First-principles data

[DFT-r2SCAN] Ta segregated at the Σ7 (321)[-111] symmetric tilt grain boundary in fcc Cu, substituting on the most open Cu site, one solute atom per 0.96 nm² (remark: this method missed its lab check): impurity segregation energy with respect to the substitutional position in bulk Cu (negative = attractive) = -0.78 eV